formula & symmetry & system & functional & remark & result \\
\hline
rutile magnesium difluoride & - & Er dopant on a Mg site, at chemical potentials of 0 eV (Er) and 0 eV (Mg) with respect to the elemental reference phases & r²SCAN with HSE06 band edges & the guest's 4f shell is frozen; not checked against measurements & formation energy at the VBM for charge state +1 -6.39 eV; E_form (E_F at midgap) -1.66 eV \\
ordered In0.25Al0.75As & #215 & Si dopant on an As site, atomically ordered alloy, each species in equilibrium with its pure elemental phase & HSE06 & not converged with the cell's size; not checked against measurements & formation energy at the VBM for charge state 0 2.48 eV \\
tetragonal lead titanium oxide & #99 & As dopant on an O site, Wyckoff site 1b, CN = 1 (Ti), d_avg = 1.76 Å, elemental reservoirs & HSE06 & an unsure finite-size correction; not checked against measurements & formation energy at the VBM for charge state +7 -2.19 eV \\
Aurivillius-phase SrBi2Ta2O9 & Cmc21 & Cu on Bi's site, with the pure elements as reservoirs & HSE06 & not checked against measurements & formation energy at the VBM for charge state -2 7.11 eV \\
magnesium aluminum oxide spinel & - & Au at an interstitial site, chemical potentials referenced to the elemental phases & HSE06 & a lower state may be missing; not checked against measurements & formation energy at the VBM for charge state -1 15.16 eV \\
Al4Sb3As & P-43m & Hf on Al's site, an ordered alloy, in the growth that favours it most, with chemical potentials relative to the elements of -1.61 eV for Hf and -0.48 eV for Al & r²SCAN+rVV10 with HSE06 band edges & not checked against measurements & formation energy at the VBM for charge state +1 1.50 eV; formation energy at the VBM for charge state -1 4.42 eV; formation energy at the VBM for charge state -2 6.47 eV; E_form (E_F at midgap) 2.21 eV \\
HfZrO4 & P-1 & interstitial Pd, an ordered alloy, in the growth that favours it most, with chemical potentials relative to the elements of 0 eV for Pd & r²SCAN with HSE06 band edges & a lower state may be missing; not checked against measurements & formation energy at the VBM for charge state +2 -1.93 eV; formation energy at the VBM for charge state +1 1.06 eV; formation energy at the VBM for charge state 0 4.08 eV; formation energy at the VBM for charge state -1 9.03 eV; formation energy at the VBM for charge state -2 13.52 eV; formation energy at the VBM for charge state -3 18.89 eV \\
cubic strontium titanium oxide & - & Sc dopant on a Sr site, at the chemical-potential limit giving the lowest formation energy, Δμ(Sc) = -3.19 eV, Δμ(Sr) = -2.83 eV (elemental references) & r²SCAN with HSE06 band edges + a hydrogenic model with r²SCAN's band mass & not checked against measurements & formation energy at the VBM for charge state 0 1.17 eV \\
alpha-quartz GeO2 & P3121 & interstitial Mo, with the pure elements as reservoirs & HSE06 & a lower state may be missing; a hybrid suits this metal reservoir poorly; not checked against measurements & formation energy at the VBM for charge state +1 0.17 eV \\
ordered Mg0.75Cd0.25Te & #215 & Ru at an interstitial site, ordered alloy, under the most favorable growth conditions for the defect, Δμ_Ru = 0 eV relative to the elemental phase & r²SCAN+rVV10 with HSE06 band edges & a lower state may be missing; an unsure finite-size correction; not checked against measurements & formation energy at the VBM for charge state +4 2.17 eV; formation energy at the VBM for charge state +3 1.57 eV \\
GaAl3P4 & P-43m & interstitial Mo, an ordered alloy, in the growth that favours it most, with chemical potentials relative to the elements of -0.47 eV for Mo & r²SCAN with HSE06 band edges & a lower state may be missing; an unsure finite-size correction; not checked against measurements & formation energy at the VBM for charge state +3 1.67 eV \\
ordered AlSb0.5As0.5 & #115 & Sn dopant on a Sb site, ordered phase of the alloy, optimal growth conditions for incorporation, chemical potentials of 0 eV (Sn) and -0.48 eV (Sb) relative to their elemental references & r²SCAN+rVV10 with HSE06 band edges & the defect may not keep this charge in a larger cell; not checked against measurements & formation energy at the VBM for charge state +3 1.72 eV; formation energy at the VBM for charge state +2 1.16 eV \\
cubic gallium(III) phosphide & - & Be dopant on a Ga site, at the chemical-potential limit giving the lowest formation energy, Δμ(Be) = -0.23 eV, Δμ(Ga) = -0.56 eV (elemental references) & r²SCAN with HSE06 band edges + a hydrogenic model with r²SCAN's band mass & not checked against measurements & formation energy at the VBM for charge state 0 0.89 eV \\
tetragonal BaTiO3 & P4mm & Br on O's site, on the 1b site with 2 Ti neighbours at a mean 2.05 Å, in the growth that favours it most, with chemical potentials relative to the elements of -2.98 eV for Br and -4.87 eV for O & r²SCAN with HSE06 band edges & the perfect host is probably unstable at 0 K; not checked against measurements & formation energy at the VBM for charge state +1 0.38 eV; E_form (E_F at midgap) 2.03 eV \\
CdI2-type hafnium disulphide & - & Na dopant on a Hf site, at the chemical-potential limit giving the lowest formation energy, Δμ(Na) = -2.39 eV, Δμ(Hf) = -5.1 eV (elemental references) & r²SCAN+rVV10 with HSE06 band edges & not checked against measurements & formation energy at the VBM for charge state +1 3.40 eV; formation energy at the VBM for charge state -1 4.34 eV; formation energy at the VBM for charge state -3 5.08 eV; E_form (E_F at midgap) 2.30 eV \\
α-aluminum trifluoride & #167 & Ag at an interstitial site, under the most favourable growth conditions for the dopant, Δμ_Ag = 0 eV relative to the elemental phase & r²SCAN with HSE06 band edges & a lower state may be missing; not checked against measurements & formation energy at the VBM for charge state +1 -2.84 eV; formation energy at the VBM for charge state 0 6.09 eV; E_form (E_F at midgap) 2.42 eV \\
CuAu-I Ga0.5Al0.5As & - & Ni dopant on an Al site, ordered phase of the alloy, optimal growth conditions for incorporation, chemical potentials of -0.36 eV (Ni) and -1.02 eV (Al) relative to their elemental references & r²SCAN with HSE06 band edges & not checked against measurements & formation energy at the VBM for charge state 0 1.52 eV; formation energy at the VBM for charge state -1 2.21 eV; formation energy at the VBM for charge state -2 3.79 eV; E_form (E_F at midgap) 1.29 eV \\
ordered GeSe0.75S0.25 & #2 & W at an interstitial site, ordered alloy, under the most favorable growth conditions for the defect, Δμ_W = -1.54 eV relative to the elemental phase & r²SCAN+rVV10 with HSE06 band edges & a lower state may be missing; not checked against measurements & formation energy at the VBM for charge state +4 3.07 eV; formation energy at the VBM for charge state +3 3.25 eV; formation energy at the VBM for charge state +2 3.63 eV; formation energy at the VBM for charge state +1 4.15 eV; formation energy at the VBM for charge state 0 4.77 eV; formation energy at the VBM for charge state -1 5.79 eV \\
C-type dysprosium(III) oxide & - & Bi dopant on a Dy site, substitutional 8a site bonded to 6 O, mean bond length at the site 2.28 Å, chemical-potential limit that minimises the formation energy, μ_Bi − μ_Bi(elemental) = -1.56 eV, μ_Dy − μ_Dy(elemental) = -7.83 eV & r²SCAN with HSE06 band edges & the guest's 4f shell is frozen; not checked against measurements & formation energy at the VBM for charge state +2 -3.22 eV; formation energy at the VBM for charge state +1 -1.44 eV; formation energy at the VBM for charge state 0 0.25 eV; formation energy at the VBM for charge state -1 4.99 eV; formation energy at the VBM for charge state -2 9.71 eV; E_form (E_F at midgap) 0.25 eV \\
YAl3N4 & #8 & Bi dopant on an Y site, ordered phase of the alloy, optimal growth conditions for incorporation, chemical potentials of 0 eV (Bi) and -2.89 eV (Y) relative to their elemental references & r²SCAN with HSE06 band edges & the host itself is unstable; the chemical potentials are unsure; the defect may not keep this charge in a larger cell; not checked against measurements & formation energy at the VBM for charge state -2 10.86 eV \\
ZrO2 & P42/nmc & interstitial C, with the pure elements as reservoirs & HSE06 & a lower state may be missing; not checked against measurements & formation energy at the VBM for charge state -2 13.10 eV \\
zinc-blende GaSb & F-43m & Li on Ga's site, in the growth that favours it most, with chemical potentials relative to the elements of -0.98 eV for Li and -0.42 eV for Ga & r²SCAN+rVV10 with HSE06 band edges + a hydrogenic model with r²SCAN's band mass & an unsure finite-size correction; not checked against measurements & formation energy at the VBM for charge state 0 1.74 eV; formation energy at the VBM for charge state -1 1.75 eV \\
luzonite Ga0.75Al0.25As & - & Fe at an interstitial site, ordered alloy, under the most favorable growth conditions for the defect, Δμ_Fe = 0 eV relative to the elemental phase & r²SCAN with HSE06 band edges & a lower state may be missing; the defect may not keep this charge in a larger cell; not checked against measurements & formation energy at the VBM for charge state +3 1.72 eV; formation energy at the VBM for charge state -1 4.87 eV \\
MgZnSe2 & P-4m2 & interstitial N, an ordered alloy, in the growth that favours it most, with chemical potentials relative to the elements of -1.03 eV for N & r²SCAN+rVV10 with HSE06 band edges & a lower state may be missing; an unsure finite-size correction; not checked against measurements & formation energy at the VBM for charge state +3 4.05 eV; formation energy at the VBM for charge state -3 12.29 eV \\